When Tl2Na2TiTe4 [C222] is calculated with HSE06, the formation energy from the elements is -0.68 eV atom⁻¹.
We ran PBEsol on Gd2Ru3Pt [R-3m] and found that its formation energy from the elements is -0.49 eV atom⁻¹.
When ZrNbRuC [P-6m2] is calculated with r2SCAN+SOC, the formation energy from the elements is -0.49 eV atom⁻¹.
We ran PBEsol on MgInAlO4 [R3m] and found that its formation energy from the elements is -2.50 eV atom⁻¹.
When MgLaCu2 [R-3m] is calculated with MACE-MPA-0 (machine-learned potential), the formation energy from the elements is -0.18 eV atom⁻¹.
We ran LDA on SnPtS4 [Imma] and found that its formation energy from the elements is -0.54 eV atom⁻¹.
When BaPtGaSn2 [I4mm] is calculated with r2SCAN, the formation energy from the elements is -0.75 eV atom⁻¹.
We ran vdW-DF-cx on BN [Fmm2] (remark: doubtful: it includes the strain energy of another functional's geometry) and found that its formation energy from the elements is -1.34 eV atom⁻¹. Experiment gives BN (hexagonal, P63/mmc) a formation enthalpy of -254.4 kJ/mol (298 K).